Computed values

According to DFT-r2SCAN, Zr6CN5 in P2/m (under uniaxial strain of +1.2% in the [100] direction) has a longest N–neighbour distance in the first coordination sphere of 2.348 Å and an average lateral strain of -0.294 %.

According to DFT-PBE, MgMnSe2 in Cm has an effective mass of electrons of 3.53 m0.